- the reaction MoO2F2* → MoO2F* + F* on Mo(110) precovered with 23.2 B per nm², 1.12 nm² cell: rev-vdW-DF2 (remark: this method missed its lab check on clean surfaces' barriers; the barrier may be far too high, as the path may not begin at the reactant's lowest pose; the barrier may be far too high, as the top wasn't joined to the reactant; no saddle, as the path falls straight to the products) barrier along the proposed path, relative to the adsorbed reactant 0.34 eV, E_max(proposed path) − E(gas-phase reactant) -1.49 eV
- reaction Ni(CH2CHCH2)(Cp)* → Ni(Cp)* + CH2CHCH2* on Ni-terminated δ-Ni2Si(100) (axes b < a < c) precovered with 22.9 Ni per nm², lateral cell area: 1.05 nm²: RPBE//rev-vdW-DF2 (remark: an adsorbate's ring lies on the surface, and has nearly left its metal; an adsorbed state may be short-lived; the barrier may be too high, as the path starts above the reactants' lowest state; the program warned about an electronic state; no saddle was found on the path) barrier along the proposed path, relative to the adsorbed reactant 0.26 eV